DFT results

* Ti5Si3 in P63/mcm, hexagonal, N bound to the Si vacancy, N next to 4 Ti: PBEsol on rescaled r2SCAN geometries (remark: not checked against measurements; a site further from the vacancy may bind it more) vacancy trapping energy of interstitial nitrogen neglecting zero-point energy (positive when trapping is favorable) -0.96 eV, N–vacancy binding energy (relative to interstitial N, positive for attraction, with r2SCAN ZPE correction) -0.93 eV
* solid Li2Pb2(OtBu)6, molecular crystal, space group P21/c, 2 formula units per primitive cell: rev-vdW-DF2 (remark: this method missed its lab check on differences between like compounds; this functional's sublimation energies depend on the pseudopotentials) energy of sublimation in the static-lattice approximation 143.4 kJ mol⁻¹, subl. enthalpy (298 K, ΔE_static − 2RT approximation) 138.4 kJ mol⁻¹, intermolecular cohesive energy (molecules fixed in their crystal conformation) 145.5 kJ mol⁻¹, intramolecular energy change on going from the crystal conformation to the relaxed gas-phase conformation -2.1 kJ mol⁻¹
* SiBrN(CH3)2* → N(CH3)2* + SiBr* on HfSi(210) (Si-term., b < c < a): r2SCAN+rVV10//rev-vdW-DF2 (remark: not checked against measurements) ΔrE for separately adsorbed species 0.58 eV
* solid Cu(C5H2F7N2)2 (C5H2F7N2 has SMILES N=C(C(F)=C([NH-])C(F)(F)F)C(F)(F)F), molecular crystal, space group P42/n, 4 formula units per primitive cell: PBE0-D4//rev-vdW-DF2 (remark: the same calculation in rev-vdW-DF2 missed its lab check on differences between like compounds) energy of sublimation in the static-lattice approximation 107.6 kJ mol⁻¹, sublimation enthalpy ΔH_sub at 298 K 103.0 kJ mol⁻¹, D4 term of the sublimation energy excluding zero-point and thermal effects 113.9 kJ mol⁻¹
* Ni adatom on Si-precovered (15.6 per nm²), Si-terminated NiSi2(111), 1.15 nm² cell: rev-vdW-DF2 (remark: this method missed its lab check on clean surfaces) E_f vs. bulk Ni -0.12 eV, shift in adsorption energy vs. the clean surface (positive if weaker) 0.16 eV
* Si2Cl6* → 2 SiCl3* on Br-precovered, Si-terminated TaSi2(10-12) (6.5 Br nm⁻²), 1.53 nm² cell: harmonic transition-state theory on r2SCAN+rVV10//rev-vdW-DF2 (remark: the same calculation in rev-vdW-DF2 missed its lab check on clean surfaces' barriers; the surface itself rearranges; the layer rearranges into a higher form than its reference, and a lower one may exist; may be too fast, as any rise to the separated fragments isn't counted; further bonds break past the saddle) log10 of the forward rate constant in s⁻¹ at 200 °C -26.4, log10 of the forward rate constant in s⁻¹ at 300 °C -19.5, log10 of the forward rate constant in s⁻¹ at 400 °C -14.7, log10 of the probability of reaction per impinging gas molecule at 300 °C, provided the layer does not block it -32.8
* ZrSSe (Se-Zr-S from the bottom) on HfSe2 bilayer sliding from AbC AbC to AbC BcA stacking, sites lettered from the bottom, anions in capitals, strained to a common lattice: optB86b-vdW (remark: not checked against measurements) unit cell length a 3.718 Å, change in electrostatic potential difference across the slab (vacuum above minus vacuum below) 25.0 mV, switchable 2D polarisation (half the magnitude of the change in vertical dipole per unit area) 0.111 pC/m
* the reaction CH3OH* → CH3* + OH* on Ir(211) precovered with 1.6 acac per nm², 1.82 nm² cell, acac: acetylacetonate: harmonic transition-state theory on rev-vdW-DF2 (remark: this method missed its lab check on clean surfaces' barriers; the layer has a lower arrangement that the search missed; the barrier may be too high, as the path starts above the reactants' lowest state; the search may have missed a lower arrangement of the layer) log10 of the forward rate constant in s⁻¹ at 200 °C -4.9, log10 of the forward rate constant in s⁻¹ at 300 °C -1.7, log10 of the forward rate constant in s⁻¹ at 400 °C 0.5, log10 kb (s⁻¹ per site, unit coverages) at 300 °C -10.4, log10 of the probability of reaction per impinging gas molecule at 300 °C, provided the layer does not block it -9.6
* HfZrO4 in Pc, monoclinic, N interstitial (N(i)), net spin 0 μB at charge +5 and 1 μB at charge +4, in a metastable form at charge +5: DFT-r2SCAN (remark: one charge is never the lowest (negative U); an unsure charge correction; one charge would lose its carrier to a band; a lower structure may be missing) ΔQ (+5/+4) 3.15 amu^½ Å, maximum ionic displacement between the +5 and +4 charge states 0.37 Å
* reactant complex of the gas-phase abstraction Mo((CH3)3CN)2Cl2 + SiCl3 → Mo((CH3)3CN)2Cl + SiCl4, doublet: ωB97M-V//ωB97X-D3(BJ) (remark: not checked against measurements) H_rel (298 K, separated reactants as zero) -32.8 kJ mol⁻¹
* the aqueous cleavage of the Si-N bond of Si(CH3)2(NH2)-NHSiH3 (a cluster model of SiCN) by water, 3 further explicit waters, in pure water, associative path: ωB97M-V/C-PCM//B3LYP-D4 (remark: this method missed its lab check; no saddle was found, so a constrained structure stands in for it) free energy of the Si–O bond-forming transition state TS1 relative to the isolated reactants at 25 °C 89.4 kJ mol⁻¹
* α-cristobalite SiO2 (101) with silanol number αOH = 4.9 nm⁻² (single silanols), N atom (in C2H7Cl2HfN2; bonded to N, 2 C and Hf) of the adsorbed product of the step O-HfCl3* + Me2NNH2 → O-HfCl2(NHNMe2)* + HCl (earlier: HfCl4 binds at O-H and loses Cl as HCl), coverage 0.61 per nm²: r2SCAN ΔSCF on r2SCAN+rVV10 geometries (remark: its lab check passed, but had no case like this; the product may have lower forms) N 1s binding energy (referenced to the vacuum level of the adsorbate-free surface, calibrated to one measured line) 406.00 eV
* amorphous Ga-Zn-O with Ga:Zn = 1:2, Zn atom (bonded to 4 O; 2.49 Å from the defect) at interstitial H (charge +1; as a hydroxyl; nearest metals Zn at 2.4 Å, Ga at 2.4 Å, Zn at 2.5 Å, Zn at 2.7 Å and Ga at 2.9 Å): LAK on r2SCAN geometries (remark: such values missed their lab check; a learned potential made the glass) C_Q(⁶⁷Zn) -44.0 MHz
* O-deficient site (V_O) with 2 H added, close to the monoclinic HfO2(001)/a-SiO2 interface, 5.9 Å into the monoclinic HfO2 from interface 1: DFT-HSE06 (remark: one site in one model; its depth differs with its charge; not checked against measurements) E_bind(2 H) referenced to free atoms, positive for binding, q = +2 for both initial and final states 6.10 eV, E_bind(2 H) referenced to free atoms, positive for binding, q = +1 for both initial and final states 4.52 eV, E_bind(2 H) referenced to free atoms, positive for binding, q = 0 for both initial and final states 5.48 eV, E_bind(2 H) referenced to free atoms, positive for binding, q = -1 for both initial and final states 5.50 eV, E_bind(2 H) referenced to free atoms, positive for binding, q = -2 for both initial and final states 5.93 eV, binding energy (positive if bound) relative to 2 free H atoms (Fermi level at mid-gap of monoclinic HfO2) 6.10 eV
* Ru in P63/mmc, hexagonal, migration of the Ar interstitial, in the slowest direction, along [001]: r2SCAN+rVV10 + harmonic transition-state theory on rescaled r2SCAN geometries and vibrations (remark: not checked against measurements; the small cell strains the interstitial, raising its energy; the small cell strains the saddle, raising its energy; most of the impurity would be trapped at vacancies, so a measured diffusivity would be lower) log₁₀ D (D in m²/s) at 100 °C -20.4, log₁₀ D (D in m²/s) at 400 °C -14.1, log₁₀ D (D in m²/s) at 800 °C -11.2, activation energy for diffusion from the Arrhenius slope at 400 °C 1.04 eV, common logarithm of the diffusion frequency factor D₀ in m²/s at 400 °C -6.3
* cubic perovskite SrTiO3, Au substitutional on Ti (Au(Ti)): DD-RSH-CAM d_min(Au–O), q = -3 1.97 Å, magnitude of the Au displacement from its lattice site for defect charge -3 1.00 Å
* Ge(110), with one F on each top Ge atom, etch step (*Ge)GeF3 + H2O(g) → *GeH + GeF3(OH)(g) (H2O breaking the last Ge-Ge back bond; once the site has reacted with 2 F2), 1.36 nm² cell: rev-vdW-DF2//r2SCAN+rVV10 (remark: r2SCAN+rVV10 missed its lab check on barriers; a higher saddle may lie on the way; the saddle covers only a later part of the step) Ea (from the adsorbed state) 0.83 eV, saddle-point energy relative to the separated-reactant asymptote 0.19 eV, overall activation energy (maximum energy rise from any state to any later state, desorption included) 0.83 eV
* MgO in Fm-3m, cubic, Ni substitutional on Mg (Ni(Mg)), net spin 2 μB at charge 0 and 1 μB at charge -1: HISS (remark: such values missed their lab check) emission bandwidth at 0 K for hole capture by a center of charge -1 0.76 eV
* homogeneous gas-phase protolytic reaction between SnCl4 and HBr producing SnBrCl3 and HCl: ωB97M-V//ωB97X-D3(BJ) reaction enthalpy ΔHr (298 K) -13.6 kJ mol⁻¹, ΔG of reaction at 100 °C and 1 bar -17.0 kJ mol⁻¹, ΔG of reaction at 200 °C and 1 bar -17.7 kJ mol⁻¹, ΔG of reaction at 300 °C and 1 bar -18.4 kJ mol⁻¹, ΔG of reaction at 400 °C and 1 bar -19.1 kJ mol⁻¹
* amorphous In-Zn-O with In:Zn = 1:3, Zn atom (bonded to 6 O at 2.08 to 2.41 Å), defect-free, quenched sample 5: HSE06 on r2SCAN geometries (remark: such values missed their lab check; a learned potential made the glass) C_Q(⁶⁷Zn) 13.0 MHz
* β-ZrF4(100) with one added ZrF4 unit, ligand transfer F* + AlCl(CH3)2 → Cl* + AlF(CH3)2, which hands Cl to the added Zr atom (originally bonded to 6 F), 1.54 nm² cell: RPBE//r2SCAN+rVV10 (remark: r2SCAN+rVV10 missed its lab check on barriers; a higher saddle may lie on the way; a lower path may exist; the saddle may be that of another motion) Ea from the adsorbed state 0.32 eV, saddle-point energy relative to the separated reactants -0.15 eV, reverse activation energy from the adsorbed products -0.07 eV, overall energy barrier, desorption included (largest energy rise from any state to any later state) 0.72 eV
* rutile SnO2(110) fluorinated to a coverage of 9.3 F atoms/nm², reaction Sn(C2H5)3* + F* + C2H6(g) → Sn(C2H5)4* + HF(g) at a top Sn atom (originally bonded to 5 O and 1 F), 1.29 nm² cell: RPBE//r2SCAN+rVV10 (remark: not checked against measurements; a state may be metastable; sensitive to the slab's thickness) ligand uptake energy (negative = exothermic) 2.11 eV
* m-HfO2, Ta–Mg defect pair (Ta(Hf)–Mg(Hf)), charge 0, spin 1/2, about C1 symmetry, nucleus: O with 3 Hf at 2.04 to 2.18 Å, 2.73 Å from the atom with the most spin: DFT-HSE06 (remark: this charge is never the stable one) isotropic hyperfine interaction with the oxygen-17 nucleus -9.62 MHz, uniaxial hyperfine constant b of the oxygen-17 nucleus (A∥ = a + 2b) -7.64 MHz, ¹⁷O nuclear quadrupole coupling e²Qq/h 1.30 MHz, EFG asymmetry parameter η 0.86, ∫(ρ↑ − ρ↓) dV over the atom's Voronoi cell 0.042 electrons, site-projected net spin of s character (PAW sphere) 0.002 electrons
* reaction Ni(Me-amd)2(g) + 4 AlH3(N(CH3)3)(g) → NiAl3(s) + AlH2(Me-amd)(g) + CH3NC(CH3)NCH2(g) + 4 N(CH3)3(g) + 11/2 H2(g), Me-amd: N,N'-dimethylacetamidinate: ωB97M-V with measured sublimation enthalpies and rev-vdW-DF2's formation energy of the solid (remark: this method missed its lab check) ΔH_rxn(298 K) -1.68 eV